Calculated properties

r2SCAN molecular dynamics gives the recoil ejection of AlCl from the surface of initially bare Al(111), then modified (added Cl: 7.3 per nm²) (kick along the outward normal to the group fragment of 1 Al and 1 Cl as a whole with ligands that it shared with its neighbours, which has 8 Al-Al and 1 Cl-Al bonds to the surface and whose Al lies 5.72 Å below the highest atom, 0.83 nm² cell at 0 K, one trajectory after a recoil of 3.503 eV) a force pulling the fragment of 1 Al and 1 Cl back (at 16.35 fs) of 1.27 eV/Å, a force pulling the fragment of 1 Al and 1 Cl back (at 33.79 fs) of 1.05 eV/Å, a force pulling the fragment of 1 Al and 1 Cl back (at 52.54 fs) of 0.96 eV/Å, a force pulling the fragment of 1 Al and 1 Cl back (at 76.33 fs) of 0.97 eV/Å, a force pulling the fragment of 1 Al and 1 Cl back (at 100.95 fs) of 0.86 eV/Å and a force pulling the fragment of 1 Al and 1 Cl back (at 132.11 fs) of 0.59 eV/Å.